First-principles data

Within transition-state theory on ωB97M-V//r²SCAN+rVV10, MoOCl4 adsorbed on amorphous SiO2 with 4.1 Si-CH3 per nm² (1.45 nm² cell, gas at 10 Pa) (remark: not checked against measurements; one patch of a glass that a learned potential made; the slab may have a lower form) is found to have a base-10 logarithm of the equilibrium fractional coverage of the intact adsorbate at 250 °C, without reactions of -7.3.